compound & symmetry & functional & result \\
\hline
Eu2AuGe3 & Fmmm & r2SCAN & Au-site V$_{zz}$ 24.2 ×10²¹ V/m²; EFG asymmetry parameter η at the Au site 0.04; magnitude of C$_Q$(Au) 320 MHz; highest zero-field quadrupole resonance frequency of the Au nuclei 160 MHz \\
orthorhombic La$_2$PdAu & Pmc2$_1$, no. 26 & r2SCAN & Au-site V$_{zz}$ -15.6 ×10²¹ V/m²; EFG asymmetry parameter η at the Au site 0.72 \\
Cu4Au2Al & Cmmm & r2SCAN & Au-site V$_{zz}$ 17.3 ×10²¹ V/m²; EFG asymmetry parameter η at the Au site 0.79; magnitude of C$_Q$(Au) 229 MHz; highest zero-field quadrupole resonance frequency of the Au nuclei 126 MHz \\
Ti5Fe4Ir & P4/mmm & r2SCAN & Ir-site V$_{zz}$ -4.74 ×10²¹ V/m²; EFG asymmetry parameter η at the Ir site 0.00; magnitude of C$_Q$(Ir) 93.6 MHz; highest zero-field quadrupole resonance frequency of the Ir nuclei 46.8 MHz \\
ErPt & Pnma & r2SCAN & Pt-site V$_{zz}$ -17.4 ×10²¹ V/m²; EFG asymmetry parameter η at the Pt site 0.85 \\
orthorhombic La$_3$Ni$_3$Ir & Cmcm, no. 63 & r2SCAN & Ir-site V$_{zz}$ 32.5 ×10²¹ V/m²; EFG asymmetry parameter η at the Ir site 0.79; magnitude of C$_Q$(Ir) 641 MHz; highest zero-field quadrupole resonance frequency of the Ir nuclei 352 MHz \\
orthorhombic Ba$_5$Sr$_3$Au$_2$ & Ibam, no. 72 & r2SCAN & Au-site V$_{zz}$ 0.79 ×10²¹ V/m²; EFG asymmetry parameter η at the Au site 0.57; magnitude of C$_Q$(Au) 10.4 MHz; highest zero-field quadrupole resonance frequency of the Au nuclei 5.49 MHz \\
monoclinic MgAu$_2$F$_{12}$ & C2/c, no. 15 & r2SCAN & Au-site V$_{zz}$ -3.03 ×10²¹ V/m²; EFG asymmetry parameter η at the Au site 0.29 \\
orthorhombic BaPtBi$_2$ & Cmmm, no. 65 & r²SCAN+rVV10 & Pt-site V$_{zz}$ 33.5 ×10²¹ V/m²; EFG asymmetry parameter η at the Pt site 0.32 \\
monoclinic IrAuIn$_3$ & P2, no. 3 & r2SCAN & Ir-site V$_{zz}$ -8.84 ×10²¹ V/m²; EFG asymmetry parameter η at the Ir site 0.76; magnitude of C$_Q$(Ir) 174 MHz; highest zero-field quadrupole resonance frequency of the Ir nuclei 95.2 MHz; Au-site V$_{zz}$ -28.8 ×10²¹ V/m²; EFG asymmetry parameter η at the Au site 0.44 \\
trigonal LiIrTl$_2$H$_6$ & P$\bar{3}$m1, no. 164 & r2SCAN & Ir-site V$_{zz}$ -8.29 ×10²¹ V/m²; EFG asymmetry parameter η at the Ir site 0.00 \\
monoclinic AgAuTe$_2$Se$_2$ & P2/c, no. 13 & r²SCAN+rVV10 & Au-site V$_{zz}$ 22.9 ×10²¹ V/m²; EFG asymmetry parameter η at the Au site 0.10; magnitude of C$_Q$(Au) 303 MHz; highest zero-field quadrupole resonance frequency of the Au nuclei 152 MHz \\
orthorhombic WRh$_2$Ir & Cmcm, no. 63 & r2SCAN & Ir-site V$_{zz}$ -5.75 ×10²¹ V/m²; EFG asymmetry parameter η at the Ir site 0.33 \\
triclinic Ag$_2$CuAuF$_6$ & P$\bar{1}$, no. 2 & r2SCAN & Au-site V$_{zz}$ 5.71 ×10²¹ V/m²; EFG asymmetry parameter η at the Au site 0.51; magnitude of C$_Q$(Au) 75.6 MHz; highest zero-field quadrupole resonance frequency of the Au nuclei 39.4 MHz \\
tetragonal TaRuIrGa & I$\bar{4}$m2, no. 119 & r2SCAN & Ir-site V$_{zz}$ 11.7 ×10²¹ V/m²; EFG asymmetry parameter η at the Ir site 0.00; magnitude of C$_Q$(Ir) 230 MHz; highest zero-field quadrupole resonance frequency of the Ir nuclei 115 MHz \\
orthorhombic Sr$_3$Au$_2$Ga$_3$ & Cmcm, no. 63 & r2SCAN & Au-site V$_{zz}$ 35.0 ×10²¹ V/m²; EFG asymmetry parameter η at the Au site 0.08; magnitude of C$_Q$(Au) 464 MHz; highest zero-field quadrupole resonance frequency of the Au nuclei 232 MHz \\